Simulation summary

| Crystal | Symmetry | System | Method | Remark | Result |
|---|---|---|---|---|---|
| near-interface V_O–H defect in the o-Hf0.5Zr0.5O2(100)/a-SiO2 stack | - | in the amorphous SiO2, 1.9 Å away from interface 1 | TASK | one site in one model; the passivant doesn't stay bonded at the defect; the same calculation in HSE06 missed its lab check | ε(+1/-1) − E_VBM (orthorhombic Hf0.5Zr0.5O2) 3.55 eV |
| a-Si3N4 with 4.3 NH2 sites/nm² and 4.3 NH sites/nm² | - | band of the antisymmetric C-H stretch of CH3 bonded to N (the highest in wavenumber of 3 such; 2 modes per cell) at the reacting site after the step N-H* + Hf(NMe2)4 → N-Hf(NMe2)3* + HNMe2, lateral cell size 1.2 nm² | DFT (PBEsol) | not checked against measurements; one small patch, and a learned potential made the glass; the product may have lower forms; rough, from few k-points | in-plane infrared intensity Ix + Iy per cell 74 km/mol |
| pristine TiN(100) surface | - | reaction InMe3 → InMe2* + Me* (dissociative adsorption), 1.16 nm² slab cell | RPBE//r2SCAN+rVV10 | not checked against measurements | E_ads of the unreacted molecule (negative = bound) 0.17 eV; E(product) − E(separated reactants) 0.76 eV; energy of the product at the best site found, relative to the separated reactants 0.54 eV |
| amorphous-phase La2Si2O7 | - | reaction Si-O + CH3OH → Si-OCH3 + H-O of one molecule with one Si-O bond, at one 1.63 Å bond picked for a low transition state and for a low product, with the attacked Si bonded to 4 O, and the leaving O to 1 Si and 2 La at angles of 100° and 130° to the bond | rev-vdW-DF2 on r2SCAN+rVV10 geometries | not checked against measurements; a learned potential made the glass; other bonds change too; the search is unsure in glasses with a metal; includes a lasting rearrangement of the glass | energy of the pre-reaction complex relative to the gas-phase molecule and the bare glass -0.11 eV |
| cubic diamond (carbon) | - | (Si(C)–Mg(C)) defect complex, charge -1, spin 1/2, about Cs symmetry, nucleus: C with 2 C at 1.44 to 1.45 Å, 1 Mg at 1.80 Å and 1 Si at 1.94 Å, with the most spin | PBEsol on HSE06 geometries | - | isotropic ¹³C hyperfine coupling constant 78.1 MHz; ¹³C anisotropic hyperfine parameter b (A∥ = a + 2b) 46.2 MHz; atomic spin population (Voronoi partitioning) 0.385 electrons |
| the aqueous cleavage of the Zr-O bond of Zr(OH)3-OZr(OH)3 (a cluster model of ZrO2) by HF2⁻ | - | 6 further explicit waters, etchant at 1 mol/L, a path on which the metal first binds the new group | ωB97M-V/C-PCM//B3LYP-D4 | this method missed its lab check; the metal has fewer neighbors than in many solids, so may react far more easily than its film; the metal may hold too few waters; ωB97M-V's barriers on metals are below measured ones; forms with a further bridge, which can be much lower, were left out | Gibbs free energy barrier at 25 °C (largest rise from the reactants or any preceding minimum) 54.6 kJ mol⁻¹; log10 of the pseudo-first-order Eyring rate constant per bond in s⁻¹ at 25 °C and 1 mol/L etchant 3.2 |
| amorphous InGaZnO4 | - | reaction Zn-O + H2 → Zn-H + H-O of one molecule with one Zn-O bond, at one 1.99 Å bond picked for a low product, with the attacked Zn bonded to 4 O, and the leaving O to 1 Ga, 1 Zn and 1 In at angles of 100° and 116° to the bond, before the molecule comes | r2SCAN+rVV10 | a learned potential made the glass | q_Bader(attacked Zn) 1.28 e; q_Bader(leaving O) -1.27 e |
| Ga-site vacancy with H added, near the interface of SiO2 on the polar faces of GaN | - | d = 3.3 Å into GaN, interface 1: Ga-polar GaN(0001)/SiO2 | HSE06 hybrid DFT | one site in one model; a metastable level; the defect moves or rebonds away from this site; an unsure charge correction; this method missed its lab check | Fermi level position above the GaN VBM where the stable charge state changes between +4 and +3 0.58 eV |
| Co(Me-amd)2 adsorbed on Co/Si-terminated CoSi(100) precovered with 5.1 CH3 per nm² | - | 1.56 nm² cell, Me-amd: N,N'-dimethylacetamidinate | r2SCAN+rVV10//rev-vdW-DF2 | the same calculation in rev-vdW-DF2 missed its lab check on clean surfaces; the energy of spin polarization is rev-vdW-DF2's; the slab's lower magnetic state isn't used; may be bound too weakly, as this method favours another spin | binding energy to the surface (negative if bound) -2.89 eV; ΔE_ads relative to the clean surface (positive = weaker adsorption) 2.09 eV |
| InP (indium phosphide) | F-43m | Mn_In at the (111) intrinsic stacking fault, charge state -1, relative to its bulk site on the lower-energy side of the polar fault | PBEsol on rescaled r2SCAN geometries (VASP) | not checked against measurements; uncertain by about 0.005 eV from the potential step across the fault | segregation energy in a hexagonally stacked layer 0.4 Å from the fault centre towards the cation face 0.031 eV; site energy E_site in hexagonal (ABA) stacking at a distance of 3.0 Å from the central plane of the fault in the anion-face direction 0.008 eV |
| C on Si's site near the interface of nitrided SiO2 on the polar faces of 4H-SiC | - | 0.7 Å into the 4H-SiC from interface 1, the Si face, (0001), of 4H-SiC against nitrided SiO2, at a site bonded to 3 C + 1 N | TASK | one site in one model; a metastable level in HSE06; the same calculation in HSE06 missed its lab check | thermodynamic charge-state transition energy (0/-1) measured from the valence band top of 4H-SiC 2.31 eV; thermodynamic charge-state transition energy (-1/-2) measured from the valence band top of 4H-SiC 2.77 eV |
| Si monovacancy near the interface between Al2O3 and Si(001) | - | 0.2 Å into the Si from interface 1, the upper (001) face of Si against Al2O3, at a site bonded to 2 O + 2 Si, Fermi level at the VBM of Si, against Si | HSE06 hybrid DFT | one site in one model; includes a wider rearrangement of the stack; not converged with the cell's size; not checked against measurements | defect formation energy in charge state -1 2.70 eV |